- tetragonal zirconium(IV) silicate [I4<sub>1</sub>/amd, tetragonal], pair made of aluminum replacing silicon and nitrogen replacing oxygen (Al<sub>Si</sub>–N<sub>O</sub>), charge +3, spin 1/2, about C1 symmetry, nucleus: Zr with 8 O at 2.02 to 2.44 Å, 3.31 Å from the atom with the most spin: r2SCAN on HSE06 geometries C<sub>Q</sub>(⁹¹Zr) -36.2 MHz, net spin within the atom's Voronoi cell 0.018 electrons
- m-zirconium(IV) oxide, pair made of niobium replacing zirconium and a vacancy on the oxygen sublattice (Nb<sub>Zr</sub>–V<sub>O</sub>), charge -1, spin 1, on the O site with 4 Zr at a mean 2.21 Å, about C1 symmetry, nucleus: Zr with 6 O at 2.08 to 2.20 Å, 3.31 Å from the atom with the most spin: DD-PBE0 on HSE06 geometries (remark: not checked against measurements) C<sub>Q</sub>(⁹¹Zr) -38.1 MHz
- ordered Hf<sub>0.5</sub>Zr<sub>0.5</sub>O<sub>2</sub> [Pc, monoclinic], pair made of lanthanum replacing zirconium and yttrium replacing hafnium (La<sub>Zr</sub>–Y<sub>Hf</sub>), polar orthorhombic phase, Hf and Zr in alternate (001) planes, charge -1, spin 1/2, about C1 symmetry, nucleus: Zr with 7 O at 2.03 to 2.31 Å, 2.13 Å from the atom with the most spin: r2SCAN on HSE06 geometries (remark: this charge is never the stable one; the sign means little, as η is near 1) C<sub>Q</sub>(⁹¹Zr) 33.3 MHz
- m-hafnium(IV) oxide, pair made of zirconium replacing hafnium and an oxygen self-interstitial (Zr<sub>Hf</sub>–O<sub>i</sub>), charge +1, spin 1/2, about C1 symmetry, nucleus: Zr with 8 O at 2.10 to 2.29 Å, part of the defect, 2.18 Å from the atom with the most spin: DD-PBE0 on HSE06 geometries (remark: this charge is never the stable one; the sign means little, as η is near 1) C<sub>Q</sub>(⁹¹Zr) 33.0 MHz
- 2H-aluminium nitride, pair made of gallium replacing aluminum and zirconium replacing aluminum (Ga<sub>Al</sub>–Zr<sub>Al</sub>), charge 0, spin 1/2, about Cs symmetry, nucleus: Zr with 5 N at 2.06 to 2.72 Å, part of the defect and with the most spin: DD-PBE0 on HSE06 geometries (remark: not checked against measurements) C<sub>Q</sub>(⁹¹Zr) -21.3 MHz